{"compound": "Cu3In2CmO6", "space_group": "C2/m", "system": "temperature: 300, grain: 50, mass of: Cm, mass: 175.0", "method": "Boltzmann equation in the hybrid HSE06, with Cm's mass set to 175", "remark": "without scattering by spins", "κL along b at room temperature (BTE, HSE06, one element's mass modified) [W/m·K]": 7.62, "c-axis κL at room temperature (HSE06, phonon BTE, one element's mass modified) [W/m·K]": 10.36, "direction-averaged κL (50 nm grains, 300 K, HSE06 phonon BTE, one element's mass modified) [W/m·K]": 4.27}